DFT results

| Formula | Space group | Method | Result |
|---|---|---|---|
| Pb3Sn2S5 | C2/m | HSE06 | a-axis length 7.227 angstrom; lattice parameter b 4.170 angstrom; unit-cell edge length c 17.22 angstrom; crystallographic density Dx 6.585 g/cm^3; average nearest-neighbour interatomic distance 2.943 angstrom; β (conventional cell) 98.04 ° |
| silver gallate | I-42d | PBEsol | E_form -1.20 eV/atom |